Calculated properties

## SrPd2SnP (Fmm2)
r2SCAN meta-GGA results
density of states N(E) averaged over approximately E_F ± 0.4 eV: 0.429 states/eV per atom

## rutile magnesium fluoride, (101)-oriented surface, 12.8 Å film
HSE12 results
calculated direct band gap: 8.844 eV
lab value: bulk MgF2 (P42/mnm): band gap = 12.2 eV